Calculated properties

Crystal; Space group; System; Theory; Remark; Engineering strain corresponding to the ideal tensile strength [%]
rhombohedral LiTaO₃ (lithium tantalate); No. 161; LiNbO3-type structure, in tension along [10-11], other stresses relaxed; RPBE; "not checked against measurements; the structure may change to another form before the highest stress; the functionals may not fail in the same way; in r2SCAN an instability sets in before the peak"; 16
cubic CaF₂ (calcium fluoride); No. 225; fluorite-type structure, in tension along [111], other stresses relaxed; RPBE; "not checked against measurements; in r2SCAN an instability sets in before the peak"; 11.5
hexagonal GaN (gallium nitride); No. 186; wurtzite structure, in tension along [10-11], other stresses relaxed; DFT-PBEsol; not checked against measurements; 18.8
Si; Fd-3m; in tension along [211], other stresses relaxed; RPBE; not checked against measurements; 20
hexagonal C (carbon); No. 194; graphitic structure, in tension along [10-10], other stresses relaxed; optB88-vdW; not checked against measurements; 18.5
tetragonal BaTiO₃ (barium titanate); No. 99; tetragonal perovskite structure, in tension along [001], other stresses relaxed; RPBE; "not checked against measurements; in r2SCAN the structure is unstable, or nearly so, even before it's strained; another distortion may set in much earlier; the functionals may not fail in the same way; earlier instabilities weren't tested"; 40
rhombohedral LiNbO₃ (lithium niobate); No. 161; LiNbO3-type structure, in tension along [10-11], other stresses relaxed; DFT-PBEsol; "not checked against measurements; the structure may change to another form before the highest stress; in r2SCAN an instability sets in before the peak"; 18.8
cubic AlAs (aluminum arsenide); No. 216; in tension along [100], other stresses relaxed; RPBE; not checked against measurements; 32.5